Computed values

Compound  Space group  Functional  Electrons per atom (filled shells, Mn 3d)  Band centre from the Fermi level (filled shells, Mn 3d) [eV]  Electrons per atom (filled shells, As 4s)  Band centre from the Fermi level (filled shells, As 4s) [eV]  Electrons per atom (filled shells, As 4p)  Band centre from the Fermi level (filled shells, As 4p) [eV]
SrMn5As3  #63  r2SCAN  5.7  -3.21  1.7  -12.30  4.3  -4.33